Within r2SCAN+rVV10, the reaction O-GaMe2* + H2O → O-GaMe(OH)* + CH4 (co-reactant's ligand exchange; following O-H* + GaMe3 → O-GaMe2* + CH4; the grafted Ga is bonded to one O and one OH of the surface) on hydroxylated α-Al2O3(0001), with 15.3 bridging OH per nm² (1.37 nm² cell) (remark: charges from the smooth valence density) is found to have a Bader charge QB (reacting Ga, TS) of 1.62 e, a Bader charge QB (reacting C, TS) of -0.40 e, a Bader charge QB (reacting O, TS) of -1.29 e and a Bader charge QB (reacting H, TS) of 0.44 e.

The reaction PH2C(CH3)3(g) → PHC(CH3)3* + H* (dissociative adsorption; PHC(CH3)3 goes to the Ga atom and H to the P atom) at two bonded surface atoms (bare Ga and bare P) on clean GaP(110) (1.25 nm² cell) was studied in r2SCAN+rVV10 (remark: charges from the smooth valence density), where its Bader charge QB (reacting Ga, TS) equals 0.83 e and its Bader charge QB (reacting H, TS) equals 0.02 e.

The ligand transfer O* + BF3 → O-BF2* + F*, which hands F to a top Ga atom (originally bonded to 3 O) on Ga₂O₃(010) (β phase, bare surface) (1.37 nm² cell) was studied in r2SCAN+rVV10 (remark: the surface is metastable, as it has a lower form), where its TS Bader partial charge on the reacting Ga atom equals 2.00 e, its TS Bader partial charge on the reacting O atom equals -1.52 e, its TS Bader partial charge on the reacting B atom equals 2.49 e and its TS Bader partial charge on the reacting F atom equals -0.74 e.